{"formula": "fluorinated m-ZrO₂(1̄11), F areal density 18.0 × 10¹⁴ cm⁻²", "case": "reaction Zr* + 4 F* + 3 HI(g) → Zr vacancy + ZrFI3(g) + 3 HF(g) at a top Zr atom (originally bonded to already come out onto the surface, 6.4 Å from its site, and has 6 F), in a rebuilt form of the surface, 1.33 nm² cell", "xc": "RPBE//r2SCAN+rVV10", "remark": "r2SCAN+rVV10 missed its lab check on which materials etch; the surface has many rebuilt forms, and lower ones may exist; the surface is metastable, as it has a lower form", "overall reaction energy per atom removed [eV]": 1.97}
{"formula": "B₂Ta₃", "sg": "P4/mbm", "xc": "DFT (PBEsol)", "lattice constant a [Å]": 6.1544, "lattice constant c [Å]": 3.2681, "measured": "a = 6.184 Å (U3Si2 type)"}
{"formula": "Cu(111) (bare) versus the hydroxylated monoclinic ZrO₂(1̄11) surface (4.5 bridging OH groups per nm²)", "case": "initial uptake of HfCl4 after the inhibitor ethanol (100 Pa; a layer with a one-molecule gap in each cell wherever it stays), precursor at 10 Pa", "xc": "transition-state theory on r2SCAN+rVV10 (no better than guessing on published processes)", "remark": "this method missed its lab check on sticking probabilities; first steps on ideal surfaces, not a film's selectivity; the limits are for a further step that takes 1 s or no time; this approach missed its lab check on selectivity; uptake on ZrO2 may be too high", "lower limit of log10 of the uptake rate on Cu(111) over that on ZrO2 (150 °C)": -3.0, "upper limit of log10 of the uptake rate on Cu(111) over that on ZrO2 (150 °C)": 0.0}
{"formula": "Fe diffusion in fcc Cu (bulk)", "xc": "DFT (r2SCAN)", "remark": "this method missed its lab check", "energy of the substitutional Fe above the most stable state of Fe there [eV]": 0.00, "energy of the pair of substitutional Fe and a vacancy on Cu sites above the most stable state of Fe there [eV]": 1.14}
{"formula": "a-InGaZnO (In:Ga:Zn = 2:1:2)", "case": "O atom (neighbours Ga at 1.95 Å (which has 4 O), Zn at 2.09 Å (4 O), In at 2.13 Å (5 O), In at 2.28 Å (6 O); 2.47 Å from the defect) at an O vacancy (charge +2; the missing O was bonded to 3 In; nearest metals In at 2.2 Å, In at 2.9 Å, In at 3.0 Å, Zn at 3.1 Å and Ga at 3.6 Å)", "xc": "LAK ΔSCF on r2SCAN geometries", "remark": "not checked against measurements; a learned potential made the glass; without the cell's charged background, about 0.2 eV higher per unit of positive charge", "core-level O 1s binding-energy shift (relative to its element's mean in the defect-free film) [eV]": 0.63}
{"formula": "α-cristobalite SiO₂(101) surface with 4.9 single silanol groups per nm²", "case": "Ga atom (in CH4GaO; bonded to O and C, and to 2 O of the surface) of the adsorbed product of the step O-GaMe2* + H2O → O-GaMe(OH)* + CH4 (earlier: GaMe3 binds at O-H and loses Me as CH4), coverage 0.61 per nm²", "xc": "PBEsol ΔSCF on r2SCAN+rVV10 geometries", "remark": "its lab check passed, but had no case like this; its calibration, in a metal, may not carry over; the product may have lower forms", "core-level Ga 2p3/2 binding energy (from the vacuum level of the adsorbate-free surface, calibrated to one measured line) [eV]": 1123.49}
{"formula": "beta-Si3N4", "sg": "P63/m", "case": "Hf migration by the interstitial mechanism, path: the lowest for long-range travel along one line, charge +2", "xc": "DFT (r2SCAN)", "remark": "not checked against measurements", "migration barrier [eV]": 0.65, "migration volume (positive if pressure raises the barrier) [Å³]": -0.4}
{"formula": "CHCHCHCCHO* + O* → CCHCHCCHO* + OH* step on the (111) surface of Ir", "xc": "rev-vdW-DF2", "remark": "not checked against measurements", "reaction energy (each species adsorbed separately) [eV]": 0.25}
{"formula": "dissociation of an isolated GeCl₂I molecule into GeCl₂ and I⁻ upon capture of a free electron", "xc": "PBE0-D3(BJ)//ωB97X-D3(BJ)", "remark": "not checked against measurements", "thermochemical threshold energy at 0 K [eV]": -2.03}
{"formula": "a-InGaZnO (In:Ga:Zn = 3:1:2)", "case": "O atom (bonded to 3 In and 1 Zn; 3.20 Å from the defect) at an O vacancy (charge +2; the missing O was bonded to 1 In and 2 Zn; nearest metals Zn at 2.2 Å, In at 2.6 Å, Zn at 2.9 Å, Zn at 3.2 Å and In at 3.2 Å)", "xc": "LAK on r2SCAN geometries", "remark": "such values missed their lab check; a learned potential made the glass", "quadrupole coupling C_Q of ¹⁷O [MHz]": 2.76}
{"formula": "Al₂O₃ on the As-terminated (001) face of In₀.₅Ga₀.₅As", "case": "Al atom (bonded to 4 O at 1.71 to 1.88 Å; 5.8 Å into the amorphous Al2O3 from the interface) in a stack", "xc": "HSE06 ΔSCF", "remark": "atoms' shifts narrowly missed their lab check; one small model of the interface; the alloy is an ordered stand-in; the frozen core made Al's shifts 12% off in test molecules", "core-level Al 2p binding-energy shift (relative to the mean line inside the amorphous Al2O3) [eV]": -0.35}
{"formula": "PH₃ adsorbed on the clean In₀.₅Ga₀.₅As(110) surface", "case": "coverage 0.69 per nm², intact", "xc": "r2SCAN+rVV10", "remark": "this method missed its lab check; the alloy is an ordered stand-in", "adsorption energy (negative if bound) [eV]": -0.80}
{"formula": "baddeleyite-type HfO₂", "case": "substitutional Mg impurity at the Hf site (Mg(Hf)), charge -1, spin 1/2, about C1 symmetry, nucleus: O with 3 Hf at 2.04 to 2.18 Å, 2.71 Å from the atom with the most spin", "xc": "r2SCAN on HSE06 geometries", "remark": "this charge is never the stable one; the sign means little, as η is near 1", "quadrupole coupling eQVzz/h of ¹⁷O [MHz]": 1.25}
{"formula": "polar orthorhombic (Pca21) HfO2 with Sc on 6.25% of the cation sites and compensating vacancies on 1.56% of the O sites", "case": "(001) film at -1% biaxial strain, one quasi-random Hf30Sc2O63 cell, single domain, axis 1 the long one and 3 along the polarization as counted from fluorite", "xc": "r2SCAN+rVV10", "remark": "not checked against measurements", "elastic constant C44 [GPa]": 94, "elastic constant C55 [GPa]": 97, "elastic constant C66 [GPa]": 138}
{"formula": "amorphous indium-zinc oxide (1:3 In:Zn)", "case": "O atom (neighbours Zn at 1.90 Å (which has 4 O), In at 2.12 Å (5 O), Zn at 2.17 Å (5 O), In at 2.18 Å (6 O)), defect-free, quenched sample 3", "xc": "DFT (r2SCAN)", "remark": "not checked against measurements; a learned potential made the glass", "initial-state O 1s binding-energy shift (relative to its element's mean in the defect-free film) [eV]": 0.27}
{"formula": "gas-phase reaction Mg(dmap)2 → Mg(dmap) + dmap", "case": "dmap: 1-dimethylamino-2-propoxo", "xc": "ωB97M(2)//PBE0-D3(BJ)", "remark": "not checked against measurements", "bond dissociation enthalpy at 298 K [kJ/mol]": 487.0}
{"formula": "hydroxylated α-Al₂O₃(0001) (15.3 bridging OH/nm²)", "case": "band of the O-H stretch of OH bonded to two Al (the higher in wavenumber of 2 such; 3 modes per cell) at the reacting site before the step O-H* + MoCl5 → O-MoCl4* + HCl, 1.4 nm² cell", "xc": "r2SCAN+rVV10", "mean length of the stretching bonds [Å]": 0.957, "Cartesian force constant between the bond's two atoms (along the bond) [eV/Å²]": 51.0}
{"formula": "ZrO₂(1̄11) (monoclinic, clean surface)", "case": "C atom (bonded to O and 2 C, and to O of the surface) of intact adsorbed hexafluoroacetylacetone (enol), coverage 0.75 per nm²", "xc": "r2SCAN on r2SCAN+rVV10 geometries", "remark": "at best metastable, as a reacted form is lower", "Bader charge of C (ground state) [e]": 1.09, "Bader charge of C (with the core hole, counting its charge) [e]": -0.02, "adsorbate's gain of Bader electrons with the core hole (which overstates the charge transfer)": 0.66}
{"formula": "Al₃Sc", "sg": "Pm3̄m", "case": "free-standing (100) slab, 1.02 nm thick,, 5 atomic layers, both faces Al-terminated, with 6 O atoms/nm² adsorbed in an ordered layer on the top face, 300 K, current along [010]", "xc": "DFT (r2SCAN)", "remark": "not checked against measurements", "ballistic conductance per width (Fermi level shifted by -0.2 eV) [G₀/nm]": 4.37, "ballistic conductance per width (Fermi level shifted by -0.1 eV) [G₀/nm]": 4.86, "ballistic conductance per width (Fermi level shifted by +0.1 eV) [G₀/nm]": 5.82, "ballistic conductance per width (Fermi level shifted by +0.2 eV) [G₀/nm]": 5.77}
{"formula": "electron-induced dipolar dissociation of gaseous TaOF₃ into O⁻ and TaF₃⁺", "xc": "B2GP-PLYP-D3(BJ)//ωB97X-D3(BJ)", "remark": "not checked against measurements", "thermochemical threshold energy at 0 K [eV]": 14.89}
{"formula": "gas-phase reaction Mo(OEt)6 → Mo(OH)(OEt)5 + C2H4", "xc": "r2SCAN-D4//PBE0-D3(BJ)", "remark": "not checked against measurements", "reaction enthalpy at 298 K [kJ/mol]": 82.8}
{"formula": "Hf,C-codoped wurtzite Al₀.₇₅Sc₀.₂₅N with 4.17% of the cation sites occupied by Hf and 4.17% of the anion sites by C", "case": "stress-free, one quasi-random Al34Sc12Hf2C2N46 cell, single domain", "xc": "r2SCAN+rVV10", "remark": "this method missed its lab check", "piezoelectric constant d33 [pm/V]": 19.0, "piezoelectric constant d31 [pm/V]": -6.8, "piezoelectric constant d15 [pm/V]": -2.2, "piezoelectric constant d33,f of a clamped film (along c) [pm/V]": 11.16}
{"formula": "C dangling bond (three Si back bonds) near the interface of SiO₂ with the polar faces of 4H-SiC", "case": "0.8 Å into the 4H-SiC from interface 2, the C face, (000-1), of 4H-SiC against SiO2, total charge 0, reaction: C• + H2 → C-H + H", "xc": "RPBE", "remark": "one path at one site in one model; the same calculation in HSE06 missed its lab check", "forward barrier [eV]": 0.79, "reverse barrier [eV]": 0.46, "reaction energy (final less initial state) [eV]": 0.33}
{"formula": "low-density a-InGaZnO₄ (ρ = 5.53 g/cm³)", "case": "O atom (bonded to 1 In, 1 Ga and 2 Zn; 3.28 Å from the defect) at interstitial H (charge -1; as a hydroxyl; nearest metals Zn at 2.5 Å, Zn at 2.5 Å, In at 2.6 Å, Ga at 2.7 Å and Ga at 2.9 Å)", "xc": "DFT (r2SCAN)", "remark": "such values missed their lab check; a learned potential made the glass; metals trap two of the electrons, and in HSE06 such forms are almost never as stable as charge +1", "quadrupole coupling C_Q of ¹⁷O [MHz]": -3.34, "field-gradient asymmetry η": 0.48}
{"formula": "reaction Mo(N(CH3)2)4(g) + 2 SiH3CH3(g) → MoSi2(s) + 2 HN(CH3)2(g) + 2 CH3NCH2(g) + 2 H2(g) + 2 CH4(g)", "xc": "CCSD(T) with measured sublimation enthalpies and rev-vdW-DF2's formation energy of the solid", "reaction enthalpy at 298 K [eV]": -2.44}
{"formula": "single Ti adatom on suspended graphene containing a divacancy with its 4 edge atoms alternately replaced by N and O", "xc": "HSE06+rVV10 on r2SCAN+rVV10 geometries", "remark": "not checked against measurements; leaving the opening costs more", "barrier to pass through the sheet from where it lands [eV]": 0.41}
{"formula": "Au₆Sr₂Zn₃", "sg": "R3̄c", "case": "r2SCAN structure", "xc": "HSE06 + Boltzmann transport with a constant mean free path", "remark": "not checked against measurements", "transverse orbital magnetoresistance Δρ/ρ (averaged over three axes, with field times mean free path at 100 T nm) [%]": 7.2, "transverse orbital magnetoresistance Δρ/ρ (averaged over three axes, with field times mean free path at 1000 T nm) [%]": 120, "longitudinal orbital magnetoresistance Δρ/ρ (averaged over three axes, with field times mean free path at 100 T nm) [%]": 4.0, "longitudinal orbital magnetoresistance Δρ/ρ (averaged over three axes, with field times mean free path at 1000 T nm) [%]": 53}
{"formula": "gas-phase dissociative ionization e⁻ + TiF3(NMe2) → TiF2(NMe2) + F⁺ + 2 e⁻", "xc": "B2GP-PLYP-D3(BJ)//ωB97X-D3(BJ)", "remark": "not checked against measurements", "thermochemical threshold energy at 0 K [eV]": 23.27}
{"formula": "amorphous In-Ga-Zn oxide (In:Ga:Zn = 10:1:1)", "case": "Ga atom (bonded to 6 O at 1.97 to 2.05 Å), defect-free, quenched sample 3", "xc": "DFT (r2SCAN)", "remark": "such values missed their lab check; a learned potential made the glass", "quadrupole coupling C_Q of ⁷¹Ga [MHz]": -11.2, "field-gradient asymmetry η": 0.83}
{"formula": "Si", "case": "defect pair of F in an interstitial position and O in an interstitial position (Fᵢ–Oᵢ), charge 0, spin 1/2, about Cs symmetry, nucleus: F with 1 Si at 1.63 Å, part of the defect, 2.4 Å from the atom with the most spin", "xc": "hybrid DFT (HSE06)", "remark": "this charge is never the stable one", "net spin on the atom (in its Voronoi cell) [electrons]": 0.032, "net s spin on the atom (in its PAW sphere) [electrons]": 0.003, "net p spin on the atom (in its PAW sphere) [electrons]": 0.013}
{"formula": "H + MoO₂Cl₂ → HCl + MoO₂Cl (abstraction, gas phase)", "xc": "r2SCAN-D4//ωB97X-D3(BJ)", "remark": "the same calculation in ωB97M-V missed its lab check on transition metals' reaction enthalpies", "reaction enthalpy at 298 K [kJ/mol]": 2.4}
{"formula": "the gas-phase dissociative ionization e⁻ + OsBr4 → OsBr3 + Br⁺ + 2 e⁻", "xc": "ωB97M-V//ωB97X-D3(BJ)", "remark": "not checked against measurements; a ground state's spin is unsure", "thermochemical threshold energy at 0 K [eV]": 14.08}